Calculated properties

With PET-MAD-S 1.6 (machine-learned potential), we obtain for Pb3S3TeZn (No. 160) an elastic constant C44 of 12.38 GPa, a Poisson's ratio (Hill average) of 0.329, a longitudinal speed of sound in a polycrystal of 2.610 km/s, a transverse speed of sound in a polycrystal of 1.317 km/s and an elastic Debye temperature of 142.9 K. With PET-OMat-S (machine-learned potential), we obtain for Hf4InN2Sn (No. 187) an elastic constant C44 of 88.18 GPa, a Poisson's ratio (Hill average) of 0.282, a longitudinal speed of sound in a polycrystal of 4.493 km/s, a transverse speed of sound in a polycrystal of 2.475 km/s and an elastic Debye temperature of 320.1 K. Calculations on AlO2SY (No. 99) with SevenNet-l3i5+D3(BJ) (machine-learned potential) yield an elastic constant C44 of 48.93 GPa, a Poisson's ratio (Hill average) of 0.265, a longitudinal speed of sound in a polycrystal of 7.149 km/s, a transverse speed of sound in a polycrystal of 4.041 km/s and an elastic Debye temperature of 550.5 K. With PET-OMat-S (machine-learned potential), we obtain for GaNi2SbZr2 (No. 122) an elastic constant C44 of 62.40 GPa, a Poisson's ratio (Hill average) of 0.257, a longitudinal speed of sound in a polycrystal of 5.372 km/s, a transverse speed of sound in a polycrystal of 3.074 km/s and an elastic Debye temperature of 386.4 K. Calculations on CaOsPtSi2 (I-4m2) with MACE-MPA-0 (machine-learned potential) yield an elastic constant C44 of 53.62 GPa, a Poisson's ratio (Hill average) of 0.307, a longitudinal speed of sound in a polycrystal of 4.826 km/s, a transverse speed of sound in a polycrystal of 2.547 km/s and an elastic Debye temperature of 329.4 K. With r²SCAN, we obtain for AlMnSn (No. 131) (remark: doubtful) an elastic constant C44 of 50.77 GPa, a Poisson's ratio (Hill average) of 0.236, a longitudinal speed of sound in a polycrystal of 4.884 km/s, a transverse speed of sound in a polycrystal of 2.872 km/s and an elastic Debye temperature of 355.7 K. Calculations on BaMoO8SrW (No. 82) with PET-OMat-S (machine-learned potential) yield an elastic constant C44 of 24.69 GPa, a highest zone-centre vibration of the computed cell of 871.7 cm⁻¹, an energy of mixing from Ba2WMoO8 and Sr2WMoO8 in the I-4 structure of 10.41 meV/atom, a Poisson's ratio (Hill average) of 0.310, a longitudinal speed of sound in a polycrystal of 4.135 km/s and a transverse speed of sound in a polycrystal of 2.171 km/s. With MACE-MPA-0 (machine-learned potential), we obtain for CuAlSnS4 (I-4) an elastic constant C44 of 30.14 GPa, a Poisson's ratio (Hill average) of 0.262, a longitudinal speed of sound in a polycrystal of 4.295 km/s, a transverse speed of sound in a polycrystal of 2.438 km/s and an elastic Debye temperature of 286.9 K. Calculations on AsBa2SnZn2 (No. 187) with MACE-MPA-0 (machine-learned potential) yield an elastic constant C44 of 22.44 GPa, a Poisson's ratio (Hill average) of 0.261, a longitudinal speed of sound in a polycrystal of 3.401 km/s, a transverse speed of sound in a polycrystal of 1.934 km/s and an elastic Debye temperature of 204.9 K. Calculations on In3Ga2AlAs6 (P3m1) with PET-MAD-S 1.6 (machine-learned potential) yield an elastic constant C44 of 26.22 GPa, a Poisson's ratio (Hill average) of 0.278, a Vickers hardness (empirical estimate) of 4.765 GPa, a longitudinal speed of sound in a polycrystal of 4.449 km/s, a transverse speed of sound in a polycrystal of 2.467 km/s and an elastic Debye temperature of 277.5 K. With PET-OMat-S (machine-learned potential), we obtain for Ge3Si5Sn2 (No. 160) an elastic constant C44 of 35.07 GPa, a Poisson's ratio (Hill average) of 0.236, a Vickers hardness (empirical estimate) of 5.963 GPa, a longitudinal speed of sound in a polycrystal of 5.293 km/s, a transverse speed of sound in a polycrystal of 3.112 km/s and an elastic Debye temperature of 354.8 K. With SevenNet-0 (machine-learned potential), we obtain for HfNbO6Sc (No. 163) an elastic constant C44 of 73.50 GPa, a Poisson's ratio (Hill average) of 0.301, a longitudinal speed of sound in a polycrystal of 6.317 km/s, a transverse speed of sound in a polycrystal of 3.371 km/s and an elastic Debye temperature of 485.0 K.